Calculated properties

Compound, Case, Theory, Remark, Share of the named motion in the band [%]
amorphous SiO₂ with a surface OH density of 4.1 nm⁻², "band of the bend of OH bonded to Si (mixed with the motion of the slab's own bonds; Si-O stretch of OH bonded to Si; the 2nd highest in wavenumber of 3 such; one mode per cell) at the reacting site after the step O-H* + SiMe3Cl → O-SiMe3* + HCl, 1.5 nm² surface cell", r²SCAN+rVV10, "one small patch, and a learned potential made the glass; the product may have lower forms", 43